Computed values

Cu2ZnO4 (I41/amd) was studied in PBEsol, where its cell volume per atom equals 11 A^3/atom.